DFT results

## Ta3Sr5SbO15 [P3m1]
GGA-PBEsol results
me*: 0.88 m_0

## Lu4In2C3At6 [C2/m]
r2SCAN+D3(BJ) results
remark: doubtful
me*: 0.13 m_0

## Ag2CaBaTeSF2 [Imm2]
PBEsol+D3(BJ) results
me*: 0.26 m_0

## SnWMoS6 [Cm], sheet, 2 layers
r2SCAN+D3(BJ) results
me*: 1.91 m_0

## Sn2ZrS6 [P-31m], two-dimensional crystal, layer count 1
GLLB-SC results
me*: 0.41 m_0

## AlIn2GaP3Sb [Pm]
r2SCAN meta-GGA results
me*: 0.13 m_0

## InGeTe3 [P-31m], two-dimensional crystal, thickness of 4 layers
rVV10 results
remark: doubtful: the gap is so narrow that the bands may be inverted
me*: 0.05 m_0

## Al2Ga2In2AsSb5 [P1]
r2SCAN meta-GGA results
me*: 0.05 m_0

## USb2O6 [C2/m], two-dimensional crystal, layer count 1
r2SCAN+D3(BJ) results
remark: doubtful
me*: 7.00 m_0

## Sn4ZrS10 [C2/m]
rev-vdW-DF2 results
remark: doubtful
me*: 1.33 m_0

## RhTeCl [C2/m], sheet, 1 layer
HSE06+D3(BJ) results
me*: 0.42 m_0

## Mo2SeTe3 [Cm], sheet, 1 layer
rVV10 results
me*: 0.66 m_0